With GGA-PBE, we obtain for beta′-NbRu a bulk modulus B of 236 GPa.

Calculations on Fe2Ga3 in P4/m with r2SCAN meta-GGA yield a bulk modulus B of 131 GPa.

Calculations on hexagonal Cs$_3$CuZn$_2$As$_3$ in #189 (no spin) with r2SCAN+rVV10 yield a bulk modulus B of 37 GPa.

With r2SCAN meta-GGA, we obtain for monoclinic WO$_2$ a bulk modulus B of 301 GPa.

With r2SCAN meta-GGA, we obtain for SnTe in R3m a bulk modulus B of 31 GPa. Measurements on SnTe (NaCl type, Fm-3m) find a bulk modulus of 42 GPa (mean cation polyhedral modulus, equals crystal's by symmetry).

With r2SCAN meta-GGA, we obtain for trigonal LuAcWO$_6$ in #163 a bulk modulus B of 125 GPa.

Calculations on tetragonal Zr$_4$InGe$_7$ in #119 with r2SCAN meta-GGA yield a bulk modulus B of 115 GPa.

Calculations on potassium barium rhenium oxide (KBaRe2O6) in P4/mmm with r2SCAN meta-GGA yield a bulk modulus B of 206 GPa.